Computed values

DFT (r2SCAN) run on RhPd4Cu5 (P4/mmm, tetragonal) finished: calculated electronic band gap = 0.00 eV
DFT (r2SCAN) run on Y4PtPSe2 (P2/m, monoclinic) finished: density of states at the Fermi level with spin-orbit coupling = 0.59 per eV per atom
DFT (r2SCAN) run on La2Cu3GaGe4 (P-4m2) finished: volume per atom = 18.6 Å3/atom
hybrid DFT (HSE06) run on RbNp(PO4)2 (C2/m, monoclinic) finished: calculated electronic band gap = 3.02 eV
r²SCAN+rVV10 run on Y5Zn2Te2 (Cmce) finished: volume per atom = 26.4 Å3/atom
r²SCAN+U run on K2PuCl4F2 (P-1, triclinic) finished: formation energy per atom = -2.64 eV/atom
r²SCAN+rVV10 run on Cs2Ce2NpS6 (C2/m, monoclinic) finished: mean atoms-in-molecules (AIM) basin volume for Cs = 38.4 Å³, mean atoms-in-molecules (AIM) basin volume for Ce = 20.6 Å³, mean atoms-in-molecules (AIM) basin volume for Np = 19.5 Å³, mean atoms-in-molecules (AIM) basin volume for S = 34.3 Å³
r²SCAN+rVV10 run on Ba4GeSiS8 (Pmc21, orthorhombic) finished: occupation n_5p per Ba atom = 6.0, centre of gravity of the occupied Ba 5p states with respect to the top of the valence band = -12.05 eV, occupation n_4s per Ge atom = 1.1, centre of gravity of the occupied Ge 4s states with respect to the top of the valence band = -10.09 eV, occupation n_4p per Ge atom = 2.3, occupation n_3p per Si atom = 2.3
r²SCAN+U run on Li2CoCr2O6 (C2/m, monoclinic) finished: minimum Cr–O interatomic distance = 1.89 Å, minimum Co–O interatomic distance = 1.90 Å, minimum Li–O interatomic distance = 1.97 Å
DFT (r2SCAN) run on Ca2Ga3Si (Cm, monoclinic) finished: reflectance at a wavelength of 450 nm = 60 %, reflectance at a wavelength of 550 nm = 48 %, reflectance at a wavelength of 633 nm = 49 %, reflectance at a wavelength of 650 nm = 50 %
DFT (r2SCAN) run on Al3Sn(BO3)4 (R32, rhombohedral) finished: occupation n_3p per Al atom = 0.7, centre of gravity of the occupied Al 3p states with respect to the top of the valence band = -6.64 eV, occupation n_5s per Sn atom = 1.4, centre of gravity of the occupied Sn 5s states with respect to the top of the valence band = -5.36 eV, occupation n_5p per Sn atom = 0.9, centre of gravity of the occupied Sn 5p states with respect to the top of the valence band = -5.83 eV
r²SCAN+rVV10 run on HgTe (Pnma, orthorhombic) finished: band gap pressure coefficient = -118 meV/GPa, calculated ∂Eg/∂(ln V) = 2.38 eV, calculated volume deformation potential of the minimum direct band gap = -0.31 eV, inverse volume compressibility = 20.2 GPa; vs experiment: HgTe (F-43m): pressure slope of the gap 138 meV/GPa (signed Gamma6-Gamma8 gap E0, inverted (negative)); HgTe (zincblende, F-43m): bulk modulus 42.3 GPa
r²SCAN+rVV10 run on NaAm5Se8 (I-4) finished: calculated band gap with SOC = 0.00 eV
DFT (r2SCAN) run on PrPdSn (Pnma, orthorhombic) finished: elastic stiffness constant C11 = 129 GPa, elastic stiffness constant C12 = 50.6 GPa, elastic stiffness constant C13 = 62.8 GPa, elastic stiffness constant C22 = 143 GPa, elastic stiffness constant C23 = 83.4 GPa, elastic stiffness constant C33 = 129 GPa
DFT (r2SCAN) run on BaAu2As2 (P21/m) finished: mean atoms-in-molecules (AIM) basin volume for Ba = 25.3 Å³, mean atoms-in-molecules (AIM) basin volume for Au = 23.6 Å³, mean atoms-in-molecules (AIM) basin volume for As = 21.8 Å³
DFT (r2SCAN) run on Sc6MoAs2 (P-62m, hexagonal) finished: interband imaginary permittivity ε″ at 0.5 eV = 46, interband imaginary permittivity ε″ at 0.75 eV = 35, interband imaginary permittivity ε″ at 1 eV = 22, interband imaginary permittivity ε″ at 1.25 eV = 25, interband imaginary permittivity ε″ at 1.5 eV = 25, interband imaginary permittivity ε″ at 2 eV = 21